Simulation summary

Compound	Symmetry	Functional	Volume [Å³ per atom]
Rb3CoF6	C2/m	r²SCAN+U	18.2